## MgCdPb2P4 [I-4]
GGA-PBEsol results
lowest q = 0 optical phonon frequency ν_opt (minus sign if imaginary): 51.57 cm⁻¹
κl,avg (300 K): 9.842 W/m-K
κL perpendicular to c at 300 K: 9.869 W/m-K
phonon thermal conductivity along the c-axis at 300 K: 9.787 W/m-K
orientation-averaged phonon thermal conductivity at 300 K for isotopically pure material: 9.975 W/m-K

## trigonal ordered RbSe0.75S0.25 [P3m1, No. 156]
GGA-PBEsol results
computed electronic band gap: 1.11 eV

## orthorhombic ordered Hf0.5Zr0.5GeO4 [Cmmm, No. 65]
AM05 results
computed electronic band gap: 1.30 eV

## tetragonal K3InBr4 [I4/mmm, No. 139], under biaxial strain of +3.6% in the (001) plane
LDA results
strain energy: 13.24 meV atom⁻¹
average of the two in-plane principal stresses (tension taken as positive): 1.620 GPa